We ran r2SCAN with HSE06 band edges on an In vacancy (V_In) in ordered In₀.₂₅Al₀.₇₅P (P-43m, cubic) (remark: further charges may be stable) and found that its no. of unpaired e⁻ (charge +3) is 0.00, its no. of unpaired e⁻ (charge 0) is 3, its no. of unpaired e⁻ (charge -1) is 2, its no. of unpaired e⁻ (charge -2) is 1 and its no. of unpaired e⁻ (charge -3) is 0.00. We ran r2SCAN with HSE06 band edges on Fe on Rh's site in Sr3InRhO6 (R-3c) and found that its no. of unpaired e⁻ (charge +1) is 2 and its no. of unpaired e⁻ (charge 0) is 5. We ran r2SCAN with HSE06 band edges on Sb on the Sn site (Sb_Sn) in TiSnO₄ (Cm, monoclinic) (Wyckoff site 2a, x = 0.68, y = 0, z = 0.65) and found that its no. of unpaired e⁻ (charge +1) is 0.00, its no. of unpaired e⁻ (charge 0) is 1 and its no. of unpaired e⁻ (charge -1) is 0.00. When Fe on the La site (Fe_La) in LaBi₃Se₆ (P2₁/m, monoclinic) is calculated with r2SCAN+rVV10 with HSE06 band edges, the no. of unpaired e⁻ (charge 0) is 5, the no. of unpaired e⁻ (charge -1) is 4 and the no. of unpaired e⁻ (charge -2) is 3. We ran r2SCAN+rVV10 with HSE06 band edges on As on Se's site in AgGaP2Se6 (P-31c) and found that its no. of unpaired e⁻ (charge 0) is 1 and its no. of unpaired e⁻ (charge -1) is 0.00. When N on the O site (N_O) in orthorhombic perovskite PrInO₃ (8d site (0.2, 0.56, 0.69)) is calculated with r2SCAN with HSE06 band edges (remark: further charges may be stable), the no. of unpaired e⁻ (charge +3) is 2, the no. of unpaired e⁻ (charge +2) is 1, the no. of unpaired e⁻ (charge 0) is 1 and the no. of unpaired e⁻ (charge -1) is 0.00. When Co on the Ca site (Co_Ca) in ordered Ca₃BiAs₀.₅P₀.₅ (P2₁/c, monoclinic) (site multiplicity 4, Wyckoff letter e, coordinates 0.14 0.04 0.25) is calculated with r2SCAN+rVV10 with HSE06 band edges, the no. of unpaired e⁻ (charge +2) is 1, the no. of unpaired e⁻ (charge 0) is 3 and the no. of unpaired e⁻ (charge -1) is 2. When Nb on the Mo site (Nb_Mo) in Cs₅BiMo₄O₁₆ (C2/c, monoclinic) (at (0.21, 0.31, 0.64), Wyckoff 8f) is calculated with r2SCAN with HSE06 band edges (remark: further charges may be stable), the no. of unpaired e⁻ (charge +2) is 1, the no. of unpaired e⁻ (charge +1) is 0.00, the no. of unpaired e⁻ (charge 0) is 1 and the no. of unpaired e⁻ (charge -1) is 0.00. We ran r2SCAN with HSE06 band edges on Al on Zr's site in SrZr4(AsO4)6 (R-3) (site 6c at 0 0 0.15) (remark: further charges may be stable) and found that its no. of unpaired e⁻ (charge 0) is 1 and its no. of unpaired e⁻ (charge -1) is 0.00. We ran r2SCAN with HSE06 band edges on interstitial Al in GaAl3N4 (P-43m) and found that its no. of unpaired e⁻ (charge +3) is 0.00 and its no. of unpaired e⁻ (charge +2) is 1. We ran r2SCAN with HSE06 band edges on a Ca vacancy (V_Ca) in CaS₃O₁₀ (P2₁/c, monoclinic) (remark: further charges may be stable) and found that its no. of unpaired e⁻ (charge -1) is 1 and its no. of unpaired e⁻ (charge -2) is 0.00. When a Se self-interstitial (Seᵢ) in ordered Hg₀.₂₅Cd₀.₇₅Se (Pmn2₁, orthorhombic) is calculated with r2SCAN+rVV10 with HSE06 band edges, the no. of unpaired e⁻ (charge +2) is 0.00, the no. of unpaired e⁻ (charge +1) is 1 and the no. of unpaired e⁻ (charge 0) is 0.00. We ran r2SCAN with HSE06 band edges on an Al-on-Ca antisite defect (Al_Ca) in anorthite (CaAl₂Si₂O₈) (P-1, triclinic) (on the 2i (0.19, 0.08, 0.08) site) and found that its no. of unpaired e⁻ (charge +1) is 0.00, its no. of unpaired e⁻ (charge 0) is 1 and its no. of unpaired e⁻ (charge -1) is 0.00. We ran r2SCAN with HSE06 band edges on Be on the Al site (Be_Al) in AlN (P4₂/mnm, tetragonal) (remark: further charges may be stable) and found that its no. of unpaired e⁻ (charge 0) is 1 and its no. of unpaired e⁻ (charge -1) is 0.00. We ran r2SCAN with HSE06 band edges on Zr on Y's site in Ba3Y2O6 (I4/mmm) and found that its no. of unpaired e⁻ (charge +1) is 0.00 and its no. of unpaired e⁻ (charge 0) is 1. We ran r2SCAN with HSE06 band edges on O on the P site (O_P) in ordered Mg₀.₅Cd₀.₅SiP₂ (I-4, tetragonal) and found that its no. of unpaired e⁻ (charge +1) is 0.00, its no. of unpaired e⁻ (charge 0) is 1 and its no. of unpaired e⁻ (charge -1) is 0.00.